| Compound | Space group | System | Method | Remark | Result |
|---|---|---|---|---|---|
| 4H-CSi | P6₃mc | Sc at the C position (Sc_C), 4H, C(h) site, q = +1, Sc off-site in an interstitial-vacancy-like geometry | PBEsol | from a small supercell, whose images affect the defect strongly | on-site IFC of Sc (softest axis) 20.3 eV/Å²; on-site IFC of Sc (intermediate axis) 28.2 eV/Å²; on-site force constant of Sc along the stiffest direction 31.4 eV/Å² |
| diamond cubic Si | Fd-3m | vanadium at an interstitial site, charge +2, spin 3/2, about Td symmetry, nucleus: Si with 4 Si at 2.34 to 2.42 Å and 1 V at 2.48 Å, 2.48 Å from the atom with the most spin, mean of 4 alike | DD-PBE0 on HSE06 geometries | - | Voronoi atomic spin population ρ 0.033 electrons |
| periodic stack of TiO₂ and SiO₂ (110) layers sharing one rutile lattice | - | 2 and 2 cation planes in turn, stress-free, space group Pma2, the ideal rutile cell's axes a ≤ b | LDA | not checked against measurements; functionals disagree on whether it's polar; the cell is polar, so this may be a frozen ferroelectric's response; its symmetry isn't settled; undoped rutile TiO2 comes out much too soft | ionic dipole moment per unit volume from formal charges 1.0 μC cm⁻² |
| regular near-interface Si–Si bond in SiO₂/Si(001) model 2 | - | 1.9 Å into the Si from interface 1, at a site bonded to 2 O + 2 Si, Fermi level at the VBM of Si | HSE06 | one site in one model; not checked against measurements | formation energy relative to the as-built neutral site at charge +2 1.50 eV; formation energy relative to the as-built neutral site at charge +1 1.34 eV; formation energy relative to the as-built neutral site at charge 0 0.00 eV |